Compound; Symmetry; System; Method; Remark; Result; observed
ScB4Al3N8; Pm; -; PET-OMAD-S+D3(BJ) (machine-learned potential); -; "VRH shear modulus G 105.2 GPa; VRH Young's modulus 273.5 GPa; Voigt-Reuss-Hill Poisson ratio ν_VRH 0.300; v_L (polycrystal) 10.40 km/s; polycrystalline shear wave velocity 5.552 km/s; elastic-constant Debye temperature T_D 902.8 K"; -
Al4PSb3; P-4m2; -; DFT (PBEsol); -; "mass per unit volume 3.896 g/cm3; mean nearest-neighbour (NN) spacing 2.573 Å; a-axis lattice constant 4.239 Å; c lattice constant 11.96 Å; average nearest-neighbor distance at the 4-coordinate Al site 2.597 Å"; -
SrFe2TiO6; P4/mmm; -; DFT (PBEsol); doubtful; "DOS near E_F (about ±0.2 eV) 0.614 states/eV per atom; spin polarization around the Fermi energy -61.93 %; maximum local spin moment 1.953 μ_B"; -
InGa2AlO6; Cm; +1% (100) biaxial strain; DFT (PBE); -; atomic volume 12 Å^3/atom; -
ordered ZnS0.5Se0.5; P-4m2; -1.5% (100) biaxial strain; PBE0@PBE; -; calculated direct gap E_g,dir 3.486 eV; -
Hf2Si2SO7; Cm; -; DFT (r2SCAN); -; "a-axis lattice constant 9.237 Å; lattice constant b 6.537 Å; c lattice constant 6.075 Å; mass per unit volume 6.398 g/cm3; mean nearest-neighbour (NN) spacing 1.741 Å; β angle of the conventional unit cell 128.0 degrees"; -
LaNiSi; I41md; -2% (001) biaxial strain; r²SCAN+rVV10; -; DOS near E_F (about ±0.2 eV) 0.680 states/eV per atom; -
WGeSi; I4mm; +3.38% shear deformation between [100] and [001]; DFT (PBEsol); -; "mean nearest-neighbour (NN) spacing 2.611 Å; minimum first-shell coordination distance d_min of W 2.603 Å; maximum first-shell W–neighbour separation r_max 2.728 Å"; -
CrTiNbN3; P3m1; -3% (0001) biaxial strain; DFT (PBE); -; "spin polarization around the Fermi energy 1.79 %; maximum local spin moment 2.335 μ_B; mean in-plane stress σ_∥ (positive = tensile) -15.41 GPa"; -
InGaScAlSe6; R3; -; SevenNet-0 (machine-learned potential); -; C44 12.74 GPa; -
AgInClBr; Amm2; -; DFT (LDA); doubtful; hole eff. mass (directional harmonic avg.) 0.746 mₑ; -
NaBiO2; P4mm; -; DFT (r2SCAN); doubtful: it includes the strain energy of another functional's geometry; formation energy from the elements -1.3 eV/atom; -
CoNiSn4; R-3m; -; PET-OMat-S (machine-learned potential); -; formation energy from the elements -0.1 eV/atom; -
GaAlP2; R3m; -; DFT (PBEsol); -; atomic volume 20 Å^3/atom; -
PbCd3S2Se2; Cm; +1% (100) biaxial strain; DFT (PBEsol); -; atomic volume 29 Å^3/atom; -
CdZn2Se3; Cc; -; DFT (PBE); -; formation energy from the elements -0.7 eV/atom; -
ordered Si0.5Ge2.5N4; Cc; -; DFT (PBEsol); -; calculated direct gap E_g,dir 2.762 eV; -
LaInO3; P3m1; -; DFT (PBEsol); -; calculated direct gap E_g,dir 1.589 eV; -
Hf3CoRu2B3; Amm2; +2% biaxial strain in the (100) plane; DFT (PBEsol); doubtful; energy relative to the unstrained structure 13.95 meV atom⁻¹; -
wurtzite BN; -; +1.5% (10-10) biaxial strain; DFT (PBEsol); -; "energy relative to the unstrained structure 8.194 meV atom⁻¹; mean in-plane stress σ_∥ (positive = tensile) 14.61 GPa"; -
PbSi3Ge4; P3m1; -; DFT (PBEsol); -; DOS near E_F (about ±0.4 eV) 0.162 states/eV per atom; -
NbP; I41md; pressure: 6 GPa; DFT (PBE); -; atomic volume 16 Å^3/atom; -
wurtzite AlSb; P63mc; -; DFT (LDA); -; formation energy from the elements -0.1 eV/atom; AlSb (F-43m): formation enthalpy -50.2 kJ/mol
AlTaO4; I41md; -; DFT (PBE); -; "a-axis lattice constant 6.534 Å; c lattice constant 5.960 Å; mass per unit volume 7.098 g/cm3; mean nearest-neighbour (NN) spacing 1.919 Å; minimum first-shell coordination distance d_min of O 1.901 Å; maximum first-shell O–neighbour separation r_max 2.059 Å"; AlTaO4 (alumotantite, Pbcn): density 7.47 g/cm³